Calculated properties

When Be on Si's site next to Cl on C's site in 4H-SiC [P63mc] (4H polytype, charge 0, spin 1/2, on the hexagonal site of C and the quasi-cubic site of Si, about C1 symmetry, nucleus: Cl with 3 Si at 2.21 to 2.50 Å and 1 Be at 2.23 Å, part of the defect, 2.5 Å from the atom with the most spin) is calculated with DD-PBE0 on HSE06 geometries (remark: the isotropic part lacks core polarization), the isotropic ³⁵Cl hyperfine coupling a is 52.1 MHz and the axial ³⁵Cl hyperfine coupling b (A∥ = a + 2b) is 2.12 MHz. We ran DD-PBE0 on HSE06 geometries on a chlorine–carbon defect pair (Cl_{O}–C_{O}) in alpha-Al2O3 (charge 0, spin 1/2, about C1 symmetry, nucleus: Cl with 4 Al at 2.15 to 2.28 Å, part of the defect, 2.62 Å from the atom with the most spin) (remark: the isotropic part lacks core polarization) and found that its isotropic ³⁵Cl hyperfine coupling a is 60.2 MHz and its axial ³⁵Cl hyperfine coupling b (A∥ = a + 2b) is 6.94 MHz.